DFT results

polar orthorhombic (Pca21) Hf0.5Zr0.5O2 with Gd on 6.25% of the cation sites and compensating vacancies on 1.56% of the O sites, stress-free, one quasi-random Hf15Zr15Gd2O63 cell, uniform polarization reversal with oxygen crossing the cation planes, through Pbcm by r2SCAN+rVV10 (remark: not checked against measurements) => barrier height for polarization switching 142.4 meV per formula unit, energy of the switched state referenced to the as-built state, dopants staying on the same sites 4.0 meV per formula unit, c-axis spontaneous polarization, half the polarization change on switching 66.0 μC cm⁻²
HfO2:(Sc,Ta) in the polar Pca2₁ phase, on 6.25% and 6.25% of cation sites respectively, fully relaxed at zero stress, one Hf28Sc2Ta2O64 special quasirandom structure, uniform switching path that exchanges the polar and spacer layers by GGA-PBEsol (remark: not checked against measurements) => barrier height for polarization switching 81.3 meV per formula unit, energy of the switched state referenced to the as-built state, dopants staying on the same sites 1.0 meV per formula unit, c-axis spontaneous polarization, half the polarization change on switching 54.7 μC cm⁻²
polar orthorhombic (Pca21) ZrO2 with Ba on 3.12% of the cation sites and compensating vacancies on 1.56% of the O sites, (001) film at +2% biaxial strain, one quasi-random Zr31BaO63 cell, uniform polarization reversal with the polar and spacer layers swapping roles by GGA-PBEsol (remark: not checked against measurements) => barrier height for polarization switching 21.0 meV per formula unit, energy of the switched state referenced to the as-built state, dopants staying on the same sites 17.7 meV per formula unit, c-axis spontaneous polarization, half the polarization change on switching 41.6 μC cm⁻²
polar orthorhombic (Pca21) ZrO2 with Sr on 3.12% of the cation sites and compensating vacancies on 1.56% of the O sites, stress-free, one quasi-random Zr31SrO63 cell, uniform polarization reversal through the tetragonal structure by r²SCAN (remark: not checked against measurements) => barrier height for polarization switching 36.4 meV per formula unit, energy of the switched state referenced to the as-built state, dopants staying on the same sites 23.6 meV per formula unit, c-axis spontaneous polarization, half the polarization change on switching 46.2 μC cm⁻²
w-GaN:Sc with Sc at 41.7% of cation sites, biaxially strained (+1%) (0001) film, single Ga28Sc20N48 SQS, coherent polarization reversal through the layered hexagonal phase by LDA (remark: not checked against measurements) => barrier height for polarization switching 186.8 meV per formula unit, energy of the switched state referenced to the as-built state, dopants staying on the same sites -1.6 meV per formula unit
polar o-ZrO2 with 3.12% of the cations replaced by Ca and 1.56% of the O sites left vacant as compensation, (001) thin film, in-plane biaxial strain -1%, one Zr31CaO63 quasirandom supercell, homogeneous ferroelectric switching with the path passing through the tetragonal polymorph by HSE06 on r2SCAN+rVV10 geometries (remark: not checked against measurements) => barrier height for polarization switching 31.9 meV per formula unit
w-ZnO:Cd with Cd at 33.3% of cation sites, cell relaxed to zero stress, single Zn32Cd16O48 SQS, all units switched together via the layered hexagonal phase by LDA (remark: not checked against measurements) => barrier height for polarization switching 100.5 meV per formula unit, energy of the switched state referenced to the as-built state, dopants staying on the same sites 0.1 meV per formula unit, c-axis spontaneous polarization, half the polarization change on switching 80.7 μC cm⁻²
polar orthorhombic (Pca21) ZrO2 with Y on 6.25% of the cation sites and compensating vacancies on 1.56% of the O sites, (001) film at +1% biaxial strain, one quasi-random Zr30Y2O63 cell, uniform polarization reversal through the tetragonal structure by HSE06 on r2SCAN+rVV10 geometries (remark: not checked against measurements; the tetragonal structure is no minimum here, so the path may pass by others) => barrier height for polarization switching 34.6 meV per formula unit
Mg-Ta co-doped wurtzite AlN with 25% Mg and 12.5% Ta on the cation sites, (0001) film, biaxial strain ε = +3%, one Al30Mg12Ta6N48 quasirandom cell, lowest-lying unconstrained +P to −P path found, 48 f.u. by HSE06 on r2SCAN+rVV10 geometries (remark: not checked against measurements) => barrier height for polarization switching 46.4 meV per formula unit
polar orthorhombic ZrO2 (space group 29) with a cation-site Ge fraction of 6.25%, (111) film, -1% biaxial strain, Zr30Ge2O64 SQS cell, homogeneous polarization switching via Pbcm with O crossing the cation planes by LDA (remark: not checked against measurements) => barrier height for polarization switching 125.6 meV per formula unit, energy of the switched state referenced to the as-built state, dopants staying on the same sites -5.9 meV per formula unit, c-axis spontaneous polarization, half the polarization change on switching 74.3 μC cm⁻²
polar orthorhombic (Pca21) ZrO2 with Y on 12.5% of the cation sites and Mo on 6.25% of the cation sites, stress-free, one quasi-random Zr26Y4Mo2O64 cell, lowest unconstrained path found for polarization reversal in 32 formula units by LDA (remark: not checked against measurements; the path passes a structure below both polar states; its saddle is one of uniform reversal) => barrier height for polarization switching 13.0 meV per formula unit
Sc-doped wurtzite GaN with Sc on 16.7% of cation sites, confined to alternate (0001) planes, stress: 0, cell: Ga40Sc8N48, polarization switching: homogeneous, path: via layered hexagonal by HSE06 on r2SCAN+rVV10 geometries (remark: not checked against measurements) => barrier height for polarization switching 350.6 meV per formula unit
wz-GaN, (0001) film, -2% biaxial strain, lowest-barrier unconstrained switching path found, 48 f.u. by r2SCAN+rVV10 (remark: not checked against measurements) => barrier height for polarization switching 141.5 meV per formula unit
w-GaN:B with B at 16.7% of cation sites, (0001) film, biaxial strain ε = +2%, one Ga40B8N48 quasirandom cell, lowest-lying unconstrained +P to −P path found, 48 f.u. by GGA-PBEsol (remark: not checked against measurements) => barrier height for polarization switching 95.2 meV per formula unit
polar o-ZrO2 with 6.25% of the cations replaced by Sm and 1.56% of the O sites left vacant as compensation, 0 GPa, one Zr30Sm2O63 quasirandom supercell, spatially uniform +P to −P switching, tetragonal pathway by LDA (remark: not checked against measurements) => barrier height for polarization switching 30.2 meV per formula unit, energy of the switched state referenced to the as-built state, dopants staying on the same sites 21.4 meV per formula unit, c-axis spontaneous polarization, half the polarization change on switching 49.3 μC cm⁻²
polar orthorhombic (Pca21) HfO2 with Al on 12.5% of the cation sites and Nb on 12.5% of the cation sites, stress-free, one quasi-random Hf24Al4Nb4O64 cell, uniform polarization reversal with oxygen crossing the cation planes, through Pbcm by r2SCAN+rVV10 (remark: not checked against measurements) => barrier height for polarization switching 156.7 meV per formula unit, energy of the switched state referenced to the as-built state, dopants staying on the same sites 4.8 meV per formula unit, c-axis spontaneous polarization, half the polarization change on switching 83.7 μC cm⁻²
HfO2 in the polar orthorhombic Pca2_1 structure with Zr replacing 75% of the cations, the dopants filling adjacent (001) cation planes of the polar phase in turn, Zr24Hf8O64 simulation cell under stress-free conditions, homogeneous 180° switching through the Pbcm structure with oxygen crossing the metal-atom planes by r2SCAN+rVV10 (remark: not checked against measurements) => barrier height for polarization switching 138.9 meV per formula unit, energy of the switched state referenced to the as-built state, dopants staying on the same sites 0.0 meV per formula unit, c-axis spontaneous polarization, half the polarization change on switching 66.9 μC cm⁻²
Hf0.5Zr0.5O2:(Ga,Ta) in the polar Pca2₁ phase, on 12.5% and 12.5% of cation sites respectively, zero pressure, single Hf12Zr12Ga4Ta4O64 SQS realization, uniform (no nucleation or domain walls) switching via Pbcm with through-plane O displacement past the cations by r2SCAN+rVV10 (remark: not checked against measurements) => barrier height for polarization switching 134.3 meV per formula unit, energy of the switched state referenced to the as-built state, dopants staying on the same sites 1.5 meV per formula unit, c-axis spontaneous polarization, half the polarization change on switching 80.1 μC cm⁻²
polar orthorhombic Hf0.5Zr0.5O2 (space group 29) with a cation-site Ce fraction of 3.12%, zero stress, single Zr16Hf15CeO64 SQS, lowest-energy unconstrained switching path found, 32 f.u. reversed by r2SCAN+rVV10 (remark: not checked against measurements; its saddle is one of uniform reversal) => barrier height for polarization switching 54.1 meV per formula unit
polar orthorhombic (Pca21) ZrO2 with Ce on 6.25% of the cation sites, (111) film at +2% biaxial strain, one quasi-random Zr30Ce2O64 cell, uniform polarization reversal through the tetragonal structure by GGA-PBEsol (remark: not checked against measurements; the tetragonal structure is distorted) => barrier height for polarization switching 22.5 meV per formula unit, energy of the switched state referenced to the as-built state, dopants staying on the same sites -2.6 meV per formula unit, c-axis spontaneous polarization, half the polarization change on switching 45.6 μC cm⁻²
w-AlN:Sc with Sc at 16.7% of cation sites, (0001) film, biaxial strain ε = +2%, one Al40Sc8N48 quasirandom cell, lowest-lying unconstrained +P to −P path found, 48 f.u. by GGA-PBEsol (remark: not checked against measurements) => barrier height for polarization switching 64.0 meV per formula unit
polar orthorhombic Hf0.5Zr0.5O2 whose cation sites are 6.25% Al and 3.12% Si, with 1.56% of the O sites vacant to compensate, zero stress, single Zr15Hf14Al2SiO63 SQS, lowest-energy unconstrained switching path found, 32 f.u. reversed by r²SCAN (remark: not checked against measurements; the polar phase is strongly distorted) => barrier height for polarization switching 16.6 meV per formula unit
indium-doped wurtzite AlN, 16.7% of cation sites, column-ordered along the c direction, stress: 0, cell: Al40In8N48, polarization switching: homogeneous, path: via layered hexagonal by r2SCAN+rVV10 (remark: not checked against measurements) => barrier height for polarization switching 329.1 meV per formula unit, energy of the switched state referenced to the as-built state, dopants staying on the same sites 0.0 meV per formula unit, c-axis spontaneous polarization, half the polarization change on switching 129.3 μC cm⁻²
w-GaN:In with In at 33.3% of cation sites, (0001) film, biaxial strain ε = +2%, one Ga32In16N48 quasirandom cell, lowest-lying unconstrained +P to −P path found, 48 f.u. by LDA (remark: not checked against measurements) => barrier height for polarization switching 100.6 meV per formula unit